Calculations on a Si substitutional on Ga in Ga1 In5 S3 Se3 in P3m1 (1/4 substitution) with HSE06+D3(BJ) (remark: doubtful: it includes the strain energy of another functional's geometry) yield a substitution energy of 2.11 eV.
With DFT-PBEsol, we obtain for a vanadium substitutional on Fe in L12 FePd3 (1/8 substitution) (remark: doubtful) a total spin magnetic moment of the cell of 31.41 μ_B.
Calculations on CaIn2Ir4Sn4 in I-42m with optB88-vdW yield a density of states within about 0.4 eV of the Fermi energy of 0.238 states/eV per atom.
Calculations on the (001) surface of YBiO4 in P2/c (10.9 Å film) with DFT (LDA) (remark: doubtful: it includes the strain energy of another functional's geometry) yield a specific surface energy of 1.47 J/m2.
Calculations on Mn2 Nb1 Zr1 in Fm-3m with MS-PBEl yield a density of states within about 0.2 eV of the Fermi energy of 0.753 states/eV per atom, a mean Fermi velocity ⟨vF⟩ of 4.393 10⁵ m/s, a spin polarization near the Fermi level of -30.53 % and a maximum local spin moment of 0.207 μ_B.
Calculations on a (110) slab of Ni1 P1 S1 in Pca2_1 (7.7 Å thick film) with BEEF-vdW yield a work function Φ of 5.41 eV.
Calculations on Ag3 P1 Se4 in P-43m with hybrid DFT (HSE06) (remark: doubtful) yield a calculated bandgap of 0.25 eV.
Calculations on As2 In7 P2 Sb3 in R3m with PET-OMAD-S (machine-learned potential) yield a formation enthalpy of -0.11 eV per atom.
With DFT-PBEsol, we obtain for Cu1 Mo2 Ru1 in P4mm a density of states within about 0.4 eV of the Fermi energy of 0.979 states/eV per atom.
Calculations on ordered AlP0.8Sb0.2 in Imm2 with DFT (r2SCAN) yield a V/N of 22.0 A^3/atom.
With DFT (r2SCAN), we obtain for Al3 Pd1 Ta2 in P6_3/mmc a unit-cell parameter a of 5.174 Å and a c of 7.962 Å.
With SevenNet-l3i5 (machine-learned potential), we obtain for InSbTe2 in R-3m a Hill-averaged shear modulus GH of 13.86 GPa, a Hill Young's modulus EH of 35.69 GPa, a stiffness matrix element C11 of 51.19 GPa, a stiffness matrix element C12 of 18.71 GPa, a stiffness matrix element C13 of 21.38 GPa and a stiffness matrix element C33 of 31.94 GPa.
With hybrid DFT (HSE06), we obtain for Cu1 In1 Pd1 Rh1 in F-43m a Poisson's ratio (Hill) of 0.330.
Calculations on a (111) slab of AuCu3-type YPd3 (11.7 Å thick film) with sX-LDA yield a calculated bandgap of 0.00 eV. Measurements on bulk YPd3 (Pm-3m) find a band gap of 0 eV (a metal, no gap).
Calculations on a (100) slab of F6 Sr1 Te1 in C2/m (4.5 Å thick film) with hybrid DFT (HSE06) yield an electron affinity of 2.43 eV.
Calculations on a Mn substitutional on Cu in Al1 Cu1 Pt2 in P4/mmm (x_Mn = 25%) with DFT (LDA) yield a density of states within about 0.4 eV of the Fermi energy of 0.272 states/eV per atom, a spin polarization near the Fermi level of -18.10 %, a total spin magnetic moment of the cell of 4.087 μ_B and a maximum local spin moment of 3.434 μ_B.
With r2SCAN+D3(BJ)-ATM, we obtain for a (10-10) slab of Cu1 Hf6 Te2 in P-62m (19.5 Å thick film) a density of states within about 0.2 eV of the Fermi energy of 0.793 states/eV per atom.
Calculations on a (11-20) slab of Be2 Mg1 P2 in P-3m1 (7.3 Å thick film) with LAK yield an ionization potential of 5.22 eV.
Calculations on S1 Se1 Ta1 in R3m with r2SCAN+D3(BJ) yield a unit-cell parameter a of 3.385 Å, a c of 18.84 Å, a mass density of 7.779 g cm⁻³, a mean nearest-neighbor separation of 2.508 Å and an average spacing between adjacent layers of 6.281 Å.
With DFT-PBEsol, we obtain for La1 Lu1 O8 W2 in C2 a density of states within about 0.4 eV of the Fermi energy of 0.426 states/eV per atom and an E_mix (ref. LuWO4 and LaWO4, both C2/c) of 12.37 meV/atom.
With HISS, we obtain for a (100) slab of Al3 Si2 Y2 in C2/m (5.0 Å thick film) (remark: doubtful) a density of states within about 0.2 eV of the Fermi energy of 0.347 states/eV per atom.
With hybrid DFT (HSE06), we obtain for normal spinel magnesium aluminate a unit-cell parameter a of 8.078 Å. Measurements on it find a = 8.085 Å (spinel).
Calculations on Au8 Rh1 in I4/mmm with DFT-PBEsol (remark: without LO-TO splitting) yield a maximum zone-center phonon frequency (no LO-TO splitting) of 160 1/cm.
With SCAN+rVV10, we obtain for Cr2 S6 Ta1 in P-31m a magnetic moment of 0.57 μB/atom.